{"compound": "the gas-phase reaction Al(acac)3 + HF → AlF(acac)2 + Hacac", "system": "acac: acetylacetonato", "method": "r2SCAN-D4//PBE0-D3(BJ)", "remark": "not checked against measurements; the barrier from the reactants' complex may be much higher", "one-step enthalpic barrier at 298 K, measured from the isolated reactants [kJ/mol]": 102.1}
{"compound": "interstitial H in a stack of monoclinic HfO2(010) between Mo(110) electrodes with 5.6 more O per nm²", "system": "d = 1.6 Å from the electrode's outermost plane, interface 1, 9.4×10¹³ cm^-2", "method": "HSE06", "remark": "one site in one model; only its sign was checked against measurements", "electron Schottky barrier shift (positive if the effective work function rises) [eV]": 0.17}
{"compound": "amorphous indium gallium zinc oxide with an atomic ratio of In:Ga:Zn = 10:1:1", "system": "O atom (bonded to 3 In and 1 Zn; 3.27 Å from the defect) at an O vacancy (charge 0; the missing O was bonded to 2 In and 1 Zn; nearest metals In at 1.7 Å, In at 1.9 Å, Zn at 2.1 Å, In at 3.4 Å and In at 3.5 Å)", "method": "r2SCAN", "remark": "such values missed their lab check; a learned potential made the glass; it may ionize in a larger cell", "¹⁷O quadrupole coupling constant (C_Q) [MHz]": 2.00, "quadrupole asymmetry parameter η": 0.14}
{"compound": "gas-phase reaction Si(NHiPr)(OMe)3 → SiH(OMe)3 + HN=CMe2", "method": "transition-state theory on PBE0-D3(BJ)", "remark": "not checked against measurements", "decadic logarithm of k∞ in s⁻¹ at a temperature of 200 °C": -20.2, "decadic logarithm of k∞ in s⁻¹ at a temperature of 300 °C": -14.4, "decadic logarithm of k∞ in s⁻¹ at a temperature of 400 °C": -10.4}
{"compound": "amorphous indium gallium zinc oxide with an atomic ratio of In:Ga:Zn = 3:1:2", "system": "O atom (bonded to 3 In and 1 Zn; 3.13 Å from the defect) at an O vacancy holding two H (charge +2; as one H on metal and a hydroxyl; the missing O was bonded to 2 In and 1 Ga; nearest metals In at 2.1 Å, In at 2.4 Å, Ga at 2.4 Å, Ga at 3.2 Å and Zn at 3.5 Å)", "method": "r2SCAN", "remark": "not checked against measurements; a learned potential made the glass; without the cell's charged background, about 0.2 eV higher per unit of positive charge; with the core hole its sign may differ", "initial-state oxygen 1s core-electron binding energy minus its mean value in the film without defects [eV]": 0.45, "initial-state O 1s core-level binding energy shift relative to the same atom in the defect-free structure [eV]": 0.36}
{"compound": "amorphous HfO2 film surface with an areal OH density of 6.7/nm²", "system": "reaction [C5H7O2]* + HfCp2Me2 → Me* + [C5H7O2]Hf(C5H5)2Me* (HfCp2Me2 = bis(cyclopentadienyl)dimethylhafnium) at a full inhibitor layer of acetylacetone (enol) (bound by Hacac + OH* → C5H7O2* + H2O; 3.3 per nm²), 1.19 nm² surface unit cell", "method": "HSE06-D3(BJ)//r2SCAN+rVV10", "remark": "not checked against measurements; a product has no bond to the surface, and might desorb; one patch of a glass that a learned potential made", "energy of the adsorbed products relative to the separated reactants [eV]": -0.14}
{"compound": "monoclinic ZrO2", "system": "Zr-site vacancy (V_Zr), charge -1, spin 1/2, about C1 symmetry, nucleus: Zr with 7 O at 2.04 to 2.39 Å, 3.34 Å from the atom with the most spin", "method": "PBEsol on HSE06 geometries", "remark": "the state is in doubt; the isotropic part lacks core polarization", "anisotropic component (A∥ − A_iso)/2 of the ⁹¹Zr hyperfine tensor [MHz]": -0.25}
{"compound": "single ruthenium adatom on suspended monolayer MoSe2 (1H polytype) without defects", "method": "HSE06+rVV10 on r2SCAN+rVV10 geometries", "remark": "not checked against measurements", "out-of-plane migration barrier through the layer from the landing site [eV]": 1.09}
{"compound": "complex of one oxygen vacancy and 2 hydrogen atoms near the a-SiO2/a-InGaZnO4 interface", "system": "5.6 Å into the a-SiO2 from interface 1", "method": "TASK", "remark": "one site in one model; the passivant doesn't stay bonded at the defect; includes a wider rearrangement of the stack; an unsure charge correction; the same calculation in HSE06 missed its lab check", "defect level (+4/+2) above EV of a-InGaZnO4 [eV]": 1.56}
{"compound": "gas-phase dissociative electron attachment e⁻ + PtMe2(cod) → PtMe2⁻ + cod", "system": "cod: 1,5-cyclooctadiene", "method": "B2GP-PLYP-D3(BJ)//ωB97X-D3(BJ)", "remark": "not checked against measurements", "thermochemical onset at 0 K [eV]": 1.91}
{"compound": "an isolated pair of neutral Co and Cd atoms", "system": "lowest electronic state found, positive if the Cd end is positive", "method": "scalar-relativistic r2SCAN", "dipole moment function μ(R) at R = 2.2 Å [D]": 0.21, "dipole moment function μ(R) at R = 2.4 Å [D]": 0.32}
{"compound": "Ag_W in free-standing monolayer 2H-WS2", "method": "HSE06", "preferred charge state when the Fermi level lies at the middle of the band gap [e]": 0.00, "upper limit of the stable charge-state range [e]": 1, "most negative stable charge state [e]": -1}
{"compound": "SiH4 adsorbed on the (010) surface of ScSi with mixed Sc/Si termination (lattice parameters c < a < b)", "method": "detailed balance with unit sticking on rev-vdW-DF2", "remark": "this method missed its lab check on binding energies", "log10(k_des/s⁻¹) at 200 °C": 4.1, "log10(k_des/s⁻¹) at 300 °C": 6.0, "log10(k_des/s⁻¹) at 400 °C": 7.4}
{"compound": "AlN(10-10) surface with each top-layer Al capped by one NH2 and each top-layer N by one H", "system": "band of the N-H stretch of weakly hydrogen-bonded NH bonded to Al and Si (one mode per cell) at the reacting site after the step N-H* + SiMe3(NMe2) → N-SiMe3* + HNMe2, 0.9 nm² supercell", "method": "PBEsol", "remark": "the product may have lower forms", "harmonic frequency [1/cm]": 3254}
{"compound": "wurtzite GaN", "space_group": "P63mc", "system": "H interstitial defect (H_i), 1×10²⁰ cm⁻³ of defects in the +1 charge state, neglecting phonon-carrier scattering", "method": "r2SCAN + T-matrix and Boltzmann transport", "remark": "this method missed its lab check on dopants that give free carriers; the defect's scattering is probably a little low; rough, as an atom is too loosely held to be harmonic", "phonon thermal conductivity normal to the c-axis at 300 K [W/(m·K)]": 109, "phonon thermal conductivity parallel to the c-axis at T = 300 K [W/(m·K)]": 84.9}
{"compound": "the reaction hfac* + H2O* → Hhfac* + OH* on Ir(111)", "system": "Hhfac: hexafluoroacetylacetone (enol), hfac: hexafluoroacetylacetonate", "method": "rev-vdW-DF2", "remark": "not checked against measurements", "energy of reaction with all species adsorbed separately [eV]": 0.20}
{"compound": "amorphous indium gallium zinc oxide with an atomic ratio of In:Ga:Zn = 1:3:6", "system": "O atom (bonded to 1 Ga and 2 Zn; 2.81 Å from the defect) at interstitial H (charge -1; as H on metal; nearest metals Ga at 1.7 Å, Zn at 1.8 Å, Ga at 2.2 Å, Ga at 2.6 Å and In at 3.5 Å)", "method": "r2SCAN", "remark": "not checked against measurements; a learned potential made the glass; usually not the lowest form at this charge; without the cell's charged background, about 0.2 eV higher per unit of positive charge; with the core hole its sign may differ", "initial-state oxygen 1s core-electron binding energy minus its mean value in the film without defects [eV]": -0.35, "initial-state O 1s core-level binding energy shift relative to the same atom in the defect-free structure [eV]": -0.27}
{"compound": "alpha-Al2O3", "system": "complex formed by a C dopant on an Al site and a N dopant on an O site (C_Al–N_O), energetically preferred configuration in each charge state", "method": "r2SCAN", "remark": "not checked against measurements", "(0/2-) level relative to the valence band maximum [eV]": 4.48, "d(ET − EV)/dp, 0/-2 level [meV/GPa]": 31, "pressure coefficient of the (0/-2) transition level relative to the conduction band, as depth below the CBM [meV/GPa]": 19}
{"compound": "gas-phase reaction SiH2(NHtBu)2 + NH3 → SiH2(NH2)(NHtBu) + tBuNH2", "method": "PBE0-D3(BJ)", "modulus of the imaginary harmonic frequency of the transition structure [1/cm]": 1290, "internuclear distance of the partially broken N-H bond in the activated complex [Å]": 1.345, "internuclear distance of the partially broken Si-N bond in the activated complex [Å]": 1.893, "N-H distance of the forming bond at the TS [Å]": 1.243, "Si-N distance of the forming bond at the TS [Å]": 2.026}
{"compound": "a single Rh adatom on bare NiAl(110)", "system": "unreacted with the surface", "method": "RPBE", "remark": "the same calculation in r2SCAN+rVV10 missed its lab check", "energy gain on adsorption of an isolated atom, E(slab) + E(free atom) − E(adatom/slab) [eV]": 4.10}
{"compound": "gaseous MoMe5", "system": "name: pentamethylmolybdenum", "method": "r2SCAN-D4//ωB97X-D3(BJ)", "remark": "not checked against measurements", "vertical ionization potential [eV]": 6.94, "adiabatic ionisation potential (AIP) for forming the rearranged cation [eV]": 6.54, "vertical EA [eV]": 0.03, "adiabatic electron affinity Eea [eV]": 0.97, "VDE of the anion [eV]": 2.12}
{"compound": "a Si dangling bond (backed by three O) near the interface of SiO2 on Si0.75Ge0.25(110) strained to Si", "system": "4.3 Å into the amorphous SiO2 from interface 2, total charge +1, reaction: Si-H + H on an anion → bare Si + H2", "method": "r2SCAN", "remark": "one path at one site in one model; the same calculation in HSE06 missed its lab check", "ΔE of the initial state vs. lone neutral DB, free H2 and one hole at E_VBM(Si0.75Ge0.25) [eV]": -0.69, "E_saddle w.r.t. isolated dangling bond (q = 0) + H2(g) + hole at the Si0.75Ge0.25 VB edge [eV]": 0.14, "ΔE of the final state (reference: dangling bond alone at q = 0, free H2, one hole at the Si0.75Ge0.25 VBM) [eV]": 0.00}
{"compound": "wurtzite-structured AlN(0001) thin film with hafnium (0001) top and bottom electrodes shorted together", "system": "8 cation planes thick, hcp Hf strained to fit the film, single domain", "method": "PBEsol in Quantum ESPRESSO on r2SCAN+rVV10 geometries", "remark": "not checked against measurements; an interface reacted", "internal electric field along the film normal (positive along the polarization) [MV/cm]": 2.3}
{"compound": "loss of S⁻ from MoSCl on gas-phase electron attachment to leave neutral MoCl", "method": "CCSD(T)//ωB97X-D3(BJ)", "remark": "not checked against measurements; some of this molecule's thresholds have a large triples correction", "thermochemical onset at 0 K [eV]": 2.47}
{"compound": "amorphous In-Zn oxide (In:Zn = 2:1)", "system": "O atom (bonded to 1 In and 3 Zn; 2.45 Å from the defect) at an O vacancy holding two H (charge +2; as one H on metal and a hydroxyl; the missing O was bonded to 2 In and 2 Zn; nearest metals In at 2.0 Å, Zn at 2.1 Å, In at 2.7 Å, Zn at 3.3 Å and Zn at 3.4 Å)", "method": "r2SCAN", "remark": "not checked against measurements; a learned potential made the glass; without the cell's charged background, about 0.2 eV higher per unit of positive charge; with the core hole its sign may differ", "initial-state oxygen 1s core-electron binding energy minus its mean value in the film without defects [eV]": 0.07, "initial-state O 1s core-level binding energy shift relative to the same atom in the defect-free structure [eV]": -0.10}
{"compound": "TiCl4 adsorbed on GaAs(100)-(2×2), ending in As dimers with one H each", "system": "undissociated, 0.78 molecules/nm²", "method": "ωB97M-V//r2SCAN+rVV10", "remark": "not checked against measurements", "adsorption energy E_ads (negative = exothermic) [eV]": -0.81}
{"compound": "dissociative ionization of gaseous V(NH2) to V + NH2⁺ + 2 e⁻ by electron impact", "method": "CCSD(T)//ωB97X-D3(BJ)", "remark": "not checked against measurements; a ground state's spin is unsure", "thermochemical onset at 0 K [eV]": 14.49}
{"compound": "the reaction TiI* → Ti* + I* on Si-terminated C54-TiSi2(111) precovered with 8.8 Si per nm²", "system": "1.36 nm² cell", "method": "rev-vdW-DF2", "remark": "this method missed its lab check on clean surfaces' barriers; no saddle was found on the path", "ΔE_max of the proposed path vs. adsorbed reactant [eV]": 0.89, "proposed-path E_max relative to infinitely separated product adsorbates [eV]": 0.15, "change in peak energy of the proposed reaction pathway from the clean surface, both referenced to the gas phase [eV]": -0.07}
{"compound": "adsorbed SiH3OC(CH3)(CHC(CH3)(O)) on Mo(110)", "method": "rev-vdW-DF2", "remark": "a lower, chelated state may have been missed; some starts fell apart, so it may be short-lived", "adsorption-induced change in zero-point energy [eV]": -0.12, "q_ads (Bader) [e]": -1.68, "work function shift on adsorption at 1 adsorbate per 1.12 nm² [eV]": -0.29, "highest-frequency harmonic mode of the adsorbate [1/cm]": 3016}
{"compound": "amorphous indium gallium zinc oxide with an atomic ratio of In:Ga:Zn = 2:1:3", "system": "Zn atom (bonded to 5 O; 3.11 Å from the defect) at an O vacancy (charge 0; the missing O was bonded to 1 In and 2 Zn; nearest metals In at 1.2 Å, Zn at 2.3 Å, Zn at 2.4 Å, In at 3.0 Å and Zn at 3.1 Å)", "method": "r2SCAN", "remark": "not checked against measurements; a learned potential made the glass; includes a lasting rearrangement of the glass; with the core hole its sign may differ", "initial-state zinc 1s core-electron binding energy minus its mean value in the film without defects [eV]": -0.62, "initial-state Zn 1s core-level binding energy shift relative to the same atom in the defect-free structure [eV]": 0.21}
{"compound": "the reaction CH3CH* + O* → CH2CH* + OH* on Ru(0001)", "method": "RPBE//rev-vdW-DF2", "ΔE‡ from the separately adsorbed reactants [eV]": 1.51}
{"compound": "C adatom on free-standing monolayer 2H-WSe2", "method": "rev-vdW-DF2", "preferred charge state when the Fermi level lies at the middle of the band gap [e]": 0.00}